First-principles data

Calculations on a Si dangling bond (backed by two O and one Ge) near the interface of SiO2 on Ge(001) (1.1 Å into the amorphous SiO2 from interface 2, total charge 0, reaction: Si-H → bare Si + H in a nearby bond) with r2SCAN meta-GGA (remark: one path at one site in one model; the same calculation in HSE06 missed its lab check) yield a total-energy change from initial to final state of 2.38 eV.

With HISS, we obtain for an O vacancy near the interface of SiO2 on the (0001) and (000-1) faces of 4H-SiC (0.4 Å into the amorphous SiO2 from interface 2, the C face, (000-1), of 4H-SiC against SiO2, total charge +1, reaction: among the atoms of Si-H-C, a step that breaks C-H and forms C-Si and O-H) (remark: one path at one site in one model; the products have a lower arrangement; not checked against measurements) a total-energy change from initial to final state of 1.48 eV.

With HISS, we obtain for regular O site near the interface between amorphous InGaZnO4 and amorphous HfO2 on top of it (5.6 Å into the amorphous HfO2 from interface 2, total charge +1, reaction: among the atoms of O-H, a step that breaks O-H and forms Zn-O, Hf-O, Hf-H and O-H) (remark: one path at one site in one model; not checked against measurements) a total-energy change from initial to final state of -0.41 eV.

With r2SCAN meta-GGA, we obtain for an N dangling bond (backed by two Si) near the interface of Si2N2O on Si(001) (0.9 Å into the amorphous Si2N2O from interface 1, total charge +1, reaction: among the atoms of N-H + H on an anion, a step that breaks Si-H, Si-Si, Si-H and N-H and forms Si-Si, Si-N and H-H) (remark: one path at one site in one model; an end point may not be fully relaxed; the path dips below its start; not checked against measurements) a total-energy change from initial to final state of 0.09 eV.

With LC-ωPBE, we obtain for a Si dangling bond (backed by three O) near the interface of SiO2 on Si(001) (model 2) (2.6 Å into the amorphous SiO2 from interface 1, total charge 0, reaction: among the atoms of Si• + HCl, a step that breaks H-Cl and Si-H and forms Si-H and Si-Cl) (remark: one path at one site in one model; the dangling bond's spin starts on another atom; not checked against measurements) a total-energy change from initial to final state of 0.15 eV.

With r2SCAN meta-GGA, we obtain for a regular Al-O bond near the interface of amorphous HfO2 on amorphous Al2O3 (0.3 Å into the amorphous Al2O3 from interface 2, total charge 0, reaction: among the atoms of Al-O + H2, a step that breaks H-H and forms Hf-H, Hf-H and O-H) (remark: one path at one site in one model; not checked against measurements) a total-energy change from initial to final state of 0.98 eV.

With RPBE, we obtain for a near-interface Si dangling bond with three Si neighbours in HfO2/SiO2/Si(001) (0.6 Å into the Si from interface 4, the lower (001) face of Si against SiO2, total charge 0, reaction: Si• + H2 → Si-H + H) (remark: one path at one site in one model; the released atom ends up bonded, not free; an end point may not be fully relaxed; the path dips below its end; the same calculation in HSE06 missed its lab check) a total-energy change from initial to final state of 0.32 eV.

With RPBE, we obtain for an As dangling bond (backed by two Ga and one Al) near the interface of Al2O3 on As-terminated GaAs(001) (1.0 Å into the GaAs from interface 2, the lower As-terminated (001) face of GaAs against Al2O3, total charge 0, reaction: As• + H2O → As-OH + H) (remark: one path at one site in one model; the released atom ends up bonded, not free; an end point may not be fully relaxed; the path dips below its start; the reactants have a lower arrangement; the products have a lower arrangement; not checked against measurements) a total-energy change from initial to final state of 1.13 eV.